We ran r²SCAN+rVV10 on amorphous Al74Si18Y8 oxide (remark: a learned potential made the glass; this method failed its lab check; its conductivities tend to be low) and found that its κAF(600 K) is 1.50 W/(m K).

When amorphous Sb34Ge32Te34 is calculated with r²SCAN+rVV10 (remark: a learned potential made the glass; this method failed its lab check; its conductivities tend to be low), the κAF(600 K) is 0.159 W/(m K).